cubic TiIr3(100)/GaSe(0001) (P63/mmc) by r²SCAN+rVV10 (remark: this method failed a lab check: work of separation) => work of separation 1.23 J/m²
KTaO3(110) covered by Ag(001) by r²SCAN+rVV10 (remark: this method failed a lab check: a work of adhesion's change between two substrates) => work of separation 0.630 J/m², work of adhesion (at most twice the metal's surface energy) 0.628 J/m², contact angle 121 degrees
MgAgAs-type HoAuSn(110)/tetragonal CuGaS2(101) by r²SCAN+rVV10 => work of separation 1.36 J/m², shortest distance across 2.45 Å, interface dipole -0.831 eV
cubic ZnTe(110)/rhombohedral KTbS2(10-14) by r²SCAN+rVV10 => work of separation 0.398 J/m², shortest distance across 2.38 Å, interface dipole 1.19 eV
P63/mmc InSe(0001) on Fm-3m K2O(111) by r²SCAN+rVV10 => work of separation 0.292 J/m², shortest distance across 3.24 Å, interface dipole 2.02 eV
monoclinic Nb6C5(11-1)/cubic TiC(100) by r²SCAN+rVV10 => work of separation 3.14 J/m², shortest distance across 2.08 Å, contact potential -0.996 eV
cubic ScAl3(100)/hexagonal Co(10-10) by r²SCAN+rVV10 => work of separation 3.66 J/m², shortest distance across 2.28 Å, contact potential -0.461 eV
orthorhombic Tl2BeF4(100)/hexagonal MoSe2(0001) by r²SCAN+rVV10 => work of separation 0.197 J/m², shortest distance across 3.39 Å, interface dipole 0.0138 eV
I-42d AgAlSe2(101) on P213 FeSi(100) by r²SCAN+rVV10 => work of separation 1.52 J/m², shortest distance across 2.35 Å, interface dipole 0.928 eV
tetragonal CsAgO(110)/tetragonal SnO2(100) by r²SCAN+rVV10 => work of separation 0.484 J/m², shortest distance across 3.09 Å, interface dipole -3.04 eV
MgCu2-type YPt2(111)/orthorhombic Si2N2O(110) by r²SCAN+rVV10 (remark: this method failed a lab check: work of separation) => work of separation 3.07 J/m²
Fm-3m Ag(100) on Fm-3m LaBi(100) by r²SCAN+rVV10 => work of separation 1.32 J/m², shortest distance across 2.96 Å, contact potential 0.413 eV